amorphous InGaZnO4 of low density (5.53 g/cm³), O atom (bonded to 1 In, 1 Ga and 1 Zn; 3.83 Å from the defect) at interstitial H (charge -1; as a hydroxyl; nearest metals Ga at 2.3 Å, Ga at 2.4 Å, Ga at 3.0 Å, Ga at 3.0 Å and Ga at 3.1 Å) / HSE06 on r2SCAN geometries (remark: such values missed their lab check; a learned potential made the glass; metals trap two of the electrons, and in HSE06 such forms are almost never as stable as charge +1; includes a lasting rearrangement of the glass) / quadrupole coupling C_Q of ¹⁷O: -5.10 MHz